Calculated properties

* hydroxylated bixbyite Y₂O₃(111) [3.1 bridging OH nm⁻², 3.1 OH nm⁻² → Br], removal of one surface atom as YBr3(g), 1.94 nm² cell: HSE06//r2SCAN+rVV10 (remark: not checked against measurements; an upper bound) lowest-energy removal cost among the sites examined, any ligands taken off the surface 7.05 eV
* pristine 4H-SiC(112̄0) slab after HF adsorption at 11.2 per nm², removal of one surface atom as SiF4(g), 1.07 nm² cell: HSE06//r2SCAN+rVV10 (remark: not checked against measurements; a rebuilt layer, which a real surface needn't reach; an upper bound) lowest-energy removal cost among the sites examined, any ligands taken off the surface 2.65 eV
* Br/Si(111), coverage 3.9 Br nm⁻², adsorbed on the clean 2×2 adatom/rest-atom reconstruction, removal of one surface atom as SiBr2(g), 1.53 nm² cell: RPBE//r2SCAN+rVV10 (remark: not checked against measurements; an upper bound) lowest-energy removal cost among the sites examined, any ligands taken off the surface 3.50 eV
* I-covered Ge(100) at 4.7 I atoms/nm², starting from the clean p(2×2) buckled-dimer surface, removal of one surface atom as GeI2(g), 1.28 nm² cell: rev-vdW-DF2//r2SCAN+rVV10 (remark: not checked against measurements; an upper bound) lowest-energy removal cost among the sites examined, any ligands taken off the surface 2.95 eV